We ran r2SCAN on an O atom (bonded to 2 In, 1 Ga and 1 Zn at 1.91 to 2.24 Å) (the higher in coupling of 2 such) in amorphous In-Ga-Zn oxide (In:Ga:Zn = 3:1:1) (defect-free, quenched sample 1) (remark: such values missed their lab check; a learned potential made the glass) and found that its ¹⁷O NMR quadrupolar coupling parameter C_Q is 2.91 MHz and its electric field gradient asymmetry parameter is 0.37.
We ran LAK on r2SCAN geometries on an O atom (bonded to 1 In, 1 Ga and 2 Zn; to 1 In, 1 Ga and 1 Zn without the defect; 3.87 Å from the defect) at an O vacancy (charge +2; the missing O was bonded to 2 Ga and 2 Zn; nearest metals Ga at 2.1 Å, Zn at 2.2 Å, Zn at 2.3 Å, Ga at 2.3 Å and In at 3.4 Å) in amorphous phase of InGaZnO4 (3 K/ps quench) (remark: such values missed their lab check; a learned potential made the glass; the sign means little, as η is near 1) and found that its ¹⁷O NMR quadrupolar coupling parameter C_Q is -2.82 MHz.
When an O atom (bonded to 1 In, 1 Ga and 2 Zn; 3.60 Å from the defect) at an O vacancy (charge 0; the missing O was bonded to 1 In, 2 Ga and 1 Zn; nearest metals In at 1.7 Å, Ga at 2.0 Å, Zn at 2.1 Å, Ga at 2.2 Å and In at 3.7 Å) in amorphous In-Ga-Zn oxide (In:Ga:Zn = 3:1:2) is calculated with r2SCAN (remark: such values missed their lab check; a learned potential made the glass; it may ionize in a larger cell), the ¹⁷O NMR quadrupolar coupling parameter C_Q is -2.27 MHz and the electric field gradient asymmetry parameter is 0.89.
We ran r2SCAN on an O atom (bonded to 4 In at 2.10 to 2.46 Å) in a-In-Zn-O (cation ratio In:Zn = 5:1) (quenched structure 2, no defects) (remark: such values missed their lab check; a learned potential made the glass) and found that its ¹⁷O NMR quadrupolar coupling parameter C_Q is -1.86 MHz and its electric field gradient asymmetry parameter is 0.50.
We ran r2SCAN on an O atom (bonded to 1 Ga and 3 Zn; 2.73 Å from the defect) at an O vacancy (charge +2; the missing O was bonded to 1 Ga and 3 Zn; nearest metals Zn at 1.9 Å, Zn at 2.4 Å, Ga at 2.8 Å, Zn at 3.0 Å and Zn at 3.1 Å) in amorphous indium gallium zinc oxide with an atomic ratio of In:Ga:Zn = 1:3:6 (remark: such values missed their lab check; a learned potential made the glass) and found that its ¹⁷O NMR quadrupolar coupling parameter C_Q is 4.86 MHz and its electric field gradient asymmetry parameter is 0.36.
When an O atom (bonded to 2 In and 1 Ga; 3.19 Å from the defect) at interstitial H (charge -1; as H on metal; nearest metals In at 1.9 Å, In at 2.0 Å, Ga at 3.2 Å, Ga at 3.3 Å and In at 3.3 Å) in amorphous indium gallium zinc oxide with an atomic ratio of In:Ga:Zn = 2:1:1 is calculated with r2SCAN (remark: such values missed their lab check; a learned potential made the glass; usually not the lowest form at this charge), the ¹⁷O NMR quadrupolar coupling parameter C_Q is 6.00 MHz and the electric field gradient asymmetry parameter is 0.53.
When an O atom (bonded to 4 Zn; 2.86 Å from the defect) at an O vacancy holding one H (charge +1; as H on metal; the missing O was bonded to 4 Zn; nearest metals Zn at 1.7 Å, Zn at 2.1 Å, Zn at 2.7 Å, Zn at 2.7 Å and Ga at 3.2 Å) in a-Ga-Zn-O (cation ratio Ga:Zn = 1:5) is calculated with LAK on r2SCAN geometries (remark: such values missed their lab check; a learned potential made the glass), the ¹⁷O NMR quadrupolar coupling parameter C_Q is -2.35 MHz.
We ran LAK on r2SCAN geometries on an O atom (bonded to 1 Ga and 3 Zn at 1.84 to 2.18 Å) in amorphous Ga-Zn oxide (Ga:Zn = 2:1) (defect-free, quenched sample 1) (remark: such values missed their lab check; a learned potential made the glass) and found that its ¹⁷O NMR quadrupolar coupling parameter C_Q is -3.46 MHz.
We ran r2SCAN on an O atom (bonded to 2 In and 1 Zn; 2.56 Å from the defect) at interstitial H (charge +1; as a hydroxyl; nearest metals Zn at 2.3 Å, In at 2.5 Å, Zn at 2.7 Å, Zn at 2.7 Å and Zn at 2.8 Å) in a-In-Zn-O (cation ratio In:Zn = 1:3) (remark: such values missed their lab check; a learned potential made the glass; includes a lasting rearrangement of the glass) and found that its ¹⁷O NMR quadrupolar coupling parameter C_Q is 3.90 MHz and its electric field gradient asymmetry parameter is 0.60.
We ran LAK on r2SCAN geometries on an O atom (bonded to 2 In and 1 Ga; 2.75 Å from the defect) at interstitial H (charge -1; as a hydroxyl; nearest metals Ga at 2.4 Å, In at 2.4 Å, Zn at 2.6 Å, In at 2.8 Å and In at 3.1 Å) in amorphous indium gallium zinc oxide with an atomic ratio of In:Ga:Zn = 10:1:1 (remark: such values missed their lab check; a learned potential made the glass; metals trap two of the electrons, and in HSE06 such forms are almost never as stable as charge +1; includes a lasting rearrangement of the glass) and found that its ¹⁷O NMR quadrupolar coupling parameter C_Q is 5.05 MHz.
When an O atom (bonded to 2 In, 1 Ga and 1 Zn; 3.21 Å from the defect) at an O vacancy holding one H (charge +1; as H on metal; the missing O was bonded to 3 In and 1 Zn; nearest metals In at 1.9 Å, In at 2.5 Å, In at 2.5 Å, Zn at 2.6 Å and In at 3.3 Å) in amorphous In-Ga-Zn oxide (In:Ga:Zn = 5:1:3) is calculated with HSE06 on r2SCAN geometries (remark: such values missed their lab check; a learned potential made the glass; includes a lasting rearrangement of the glass), the ¹⁷O NMR quadrupolar coupling parameter C_Q is 1.35 MHz.
We ran r2SCAN on an O atom (bonded to 3 Ga; 3.17 Å from the defect) at an O vacancy holding two H (charge +2; as one H on metal and a hydroxyl; the missing O was bonded to 3 Ga; nearest metals Ga at 1.8 Å, Ga at 1.9 Å, Ga at 2.2 Å, Ga at 2.8 Å and Ga at 2.9 Å) in amorphous Ga2O3 (remark: such values missed their lab check; a learned potential made the glass; the sign means little, as η is near 1) and found that its ¹⁷O NMR quadrupolar coupling parameter C_Q is 5.46 MHz and its electric field gradient asymmetry parameter is 0.94.
We ran r2SCAN on an O atom (bonded to 1 Ga and 3 Zn; 3.54 Å from the defect) at an O vacancy (charge +2; the missing O was bonded to 2 In and 2 Zn; nearest metals In at 2.2 Å, Zn at 2.2 Å, Zn at 2.2 Å, In at 2.3 Å and Zn at 3.6 Å) in amorphous indium gallium zinc oxide with an atomic ratio of In:Ga:Zn = 5:1:6 (remark: such values missed their lab check; a learned potential made the glass; includes a lasting rearrangement of the glass) and found that its ¹⁷O NMR quadrupolar coupling parameter C_Q is -2.83 MHz and its electric field gradient asymmetry parameter is 0.60.
When an O atom (bonded to 1 In and 2 Ga at 1.83 to 2.17 Å) in amorphous In-Ga oxide (In:Ga = 1:2) (defect-free, quenched sample 2) is calculated with LAK on r2SCAN geometries (remark: such values missed their lab check; a learned potential made the glass), the ¹⁷O NMR quadrupolar coupling parameter C_Q is 4.57 MHz.
When an O atom (bonded to 1 In and 4 Zn; 2.87 Å from the defect) at interstitial H (charge +1; as a hydroxyl; nearest metals Zn at 2.4 Å, Zn at 2.4 Å, Zn at 2.4 Å, Zn at 2.5 Å and Zn at 2.5 Å) in amorphous In-Zn oxide (In:Zn = 1:5) is calculated with LAK on r2SCAN geometries (remark: such values missed their lab check; a learned potential made the glass), the ¹⁷O NMR quadrupolar coupling parameter C_Q is -2.05 MHz.
When an O atom (bonded to 2 In and 2 Zn; 3.64 Å from the defect) at interstitial H (charge -1; as H on metal; nearest metals Ga at 1.6 Å, In at 2.2 Å, Ga at 3.0 Å, Zn at 3.0 Å and Ga at 3.3 Å) in amorphous indium gallium zinc oxide with an atomic ratio of In:Ga:Zn = 2:3:1 is calculated with HSE06 on r2SCAN geometries (remark: such values missed their lab check; a learned potential made the glass; usually not the lowest form at this charge; includes a lasting rearrangement of the glass; the sign means little, as η is near 1), the ¹⁷O NMR quadrupolar coupling parameter C_Q is -1.57 MHz.
When an O atom (bonded to 2 In and 2 Zn; 3.93 Å from the defect) at interstitial H (charge +1; as a hydroxyl; nearest metals Zn at 2.5 Å, In at 2.5 Å, In at 2.7 Å, In at 2.7 Å and In at 2.8 Å) in amorphous In-Zn oxide (In:Zn = 1:2) is calculated with HSE06 on r2SCAN geometries (remark: such values missed their lab check; a learned potential made the glass), the ¹⁷O NMR quadrupolar coupling parameter C_Q is -2.10 MHz.
When an O atom (bonded to 2 In, 1 Ga and 1 Zn; 2.43 Å from the defect) at an O vacancy (charge 0; the missing O was bonded to 2 In and 2 Ga; nearest metals In at 1.9 Å, Ga at 2.2 Å, In at 2.3 Å, Ga at 2.4 Å and In at 2.9 Å) in amorphous indium gallium zinc oxide with an atomic ratio of In:Ga:Zn = 3:2:1 is calculated with LAK on r2SCAN geometries (remark: such values missed their lab check; a learned potential made the glass), the ¹⁷O NMR quadrupolar coupling parameter C_Q is 2.98 MHz.
We ran r2SCAN with semicore states on an O atom (bonded to 2 In, 1 Ga and 1 Zn at 1.99 to 2.15 Å) in amorphous In-Ga-Zn oxide (In:Ga:Zn = 4:2:3) (defect-free, quenched sample 4) (remark: such values missed their lab check; a learned potential made the glass) and found that its ¹⁷O NMR quadrupolar coupling parameter C_Q is -1.67 MHz.
When an O atom (bonded to 2 Ga and 1 Zn at 1.87 to 1.94 Å) in amorphous indium gallium zinc oxide with an atomic ratio of In:Ga:Zn = 1:3:2 (quenched structure 2, no defects) is calculated with LAK on r2SCAN geometries (remark: such values missed their lab check; a learned potential made the glass), the ¹⁷O NMR quadrupolar coupling parameter C_Q is 4.94 MHz.
When an O atom (bonded to 4 In at 2.16 to 2.45 Å) in amorphous In-Ga-Zn oxide (In:Ga:Zn = 4:1:1) (defect-free, quenched sample 3) is calculated with LAK on r2SCAN geometries (remark: such values missed their lab check; a learned potential made the glass), the ¹⁷O NMR quadrupolar coupling parameter C_Q is 1.51 MHz.
When an O atom (bonded to 1 Ga and 2 Zn; 3.56 Å from the defect) at an O vacancy holding one H (charge -1; as H on metal; the missing O was bonded to 1 Ga and 2 Zn; nearest metals Ga at 1.9 Å, Zn at 2.0 Å, Zn at 2.5 Å, Zn at 3.5 Å and Zn at 3.6 Å) in amorphous indium gallium zinc oxide with an atomic ratio of In:Ga:Zn = 1:1:4 is calculated with HSE06 on r2SCAN geometries (remark: such values missed their lab check; a learned potential made the glass; metals trap two of the electrons, and in HSE06 such forms are almost never as stable as charge +1; includes a lasting rearrangement of the glass), the ¹⁷O NMR quadrupolar coupling parameter C_Q is 4.17 MHz.
When an O atom (bonded to 4 In; 2.90 Å from the defect) at interstitial H (charge -1; as H on metal; nearest metals Zn at 1.7 Å, In at 1.9 Å, Zn at 2.5 Å, Zn at 3.2 Å and In at 3.3 Å) in amorphous In-Zn oxide (In:Zn = 1:1) is calculated with r2SCAN (remark: such values missed their lab check; a learned potential made the glass; usually not the lowest form at this charge), the ¹⁷O NMR quadrupolar coupling parameter C_Q is 2.11 MHz and the electric field gradient asymmetry parameter is 0.68.
When an O atom (bonded to 1 In and 3 Zn; 3.50 Å from the defect) at an O vacancy holding two H (charge 0; as two H on metals; the missing O was bonded to 2 In and 2 Zn; nearest metals In at 2.2 Å, In at 2.2 Å, Zn at 2.6 Å, Zn at 3.1 Å and In at 3.7 Å) in amorphous indium gallium zinc oxide with an atomic ratio of In:Ga:Zn = 2:1:2 is calculated with HSE06 on r2SCAN geometries (remark: such values missed their lab check; a learned potential made the glass), the ¹⁷O NMR quadrupolar coupling parameter C_Q is 2.42 MHz.
We ran LAK on r2SCAN geometries on an O atom (bonded to 1 In and 3 Zn; 3.41 Å from the defect) at an O vacancy holding two H (charge +2; as one H on metal and a hydroxyl; the missing O was bonded to 1 In, 1 Ga and 2 Zn; nearest metals In at 2.0 Å, Zn at 2.2 Å, Zn at 2.4 Å, Ga at 2.6 Å and Zn at 3.5 Å) in amorphous In-Ga-Zn oxide (In:Ga:Zn = 1:1:2) (remark: such values missed their lab check; a learned potential made the glass; includes a lasting rearrangement of the glass) and found that its ¹⁷O NMR quadrupolar coupling parameter C_Q is -2.94 MHz.
When an O atom (bonded to 3 In; 2.88 Å from the defect) at interstitial H (charge -1; as a hydroxyl; nearest metals In at 2.5 Å, In at 2.8 Å, In at 2.8 Å, In at 3.1 Å and In at 3.4 Å) in a-In-Zn-O (cation ratio In:Zn = 2:1) is calculated with LAK on r2SCAN geometries (remark: such values missed their lab check; a learned potential made the glass; metals trap two of the electrons, and in HSE06 such forms are almost never as stable as charge +1; includes a lasting rearrangement of the glass), the ¹⁷O NMR quadrupolar coupling parameter C_Q is 4.78 MHz.